Computed values

HSE gives Zr₆IrTe₂ [P31m] a density of states within about 0.4 eV of the Fermi energy of 0.489 states/eV per atom.